r2SCAN predicts that the (10-11) facet of BiAl7Ga7As13 [R3] (remark: may be polar) has a surface energy of 1.00 J/m².
r2SCAN gives the (100) surface of Li2GeOSe2 [Cmc21] a surface energy of 0.08 J/m².
r2SCAN predicts that the (0001) surface of ZrCu2Zn3 [P6/mmm] has a surface energy of 1.77 J/m².
r2SCAN predicts that the (101) facet of AlRe5WV3 [I4/mmm] has a surface energy of 3.47 J/m².
r2SCAN gives the (010) facet of Sr2ScO5B [Ima2] a surface energy of 1.24 J/m².
r2SCAN predicts that the (01-15) facet of ordered Ge0.5Si0.5 [R-3m] (remark: may be polar) has a surface energy of 1.40 J/m².
r2SCAN predicts that the (10-10) facet of MoZnN2 [P6_3mc] has a surface energy of 2.60 J/m².
r2SCAN predicts that the (310) facet of Al3Ru4Ta [Im-3m] has a surface energy of 2.93 J/m².
LDA gives the (001) facet of ScLa5 [Cmcm] a surface energy of 0.91 J/m².
r2SCAN+rVV10 gives the (111) facet of Cs2C2O4 [P2_1/c] a surface energy of 0.33 J/m².
r2SCAN gives the (001) facet of VGaO4 [C2/m] a surface energy of 0.33 J/m².
r2SCAN predicts that the (03-31) surface of Nb3GaSi5 [P3121] has a surface energy of 1.98 J/m².
r2SCAN gives the (001) facet of W23UN48 [C222] (remark: may be polar) a surface energy of 1.26 J/m².
r2SCAN predicts that the (201) surface of CaTh2Ge2 [P4/mbm] has a surface energy of 1.15 J/m².
r2SCAN+rVV10 predicts that the (110) facet of TaAu2AgTe4 [P-42c] has a surface energy of 0.53 J/m².
r2SCAN predicts that the (0001) facet of Hf11Ge2N10 [P-3m1] (remark: perhaps lowered by a distortion) has a surface energy of 0.25 J/m².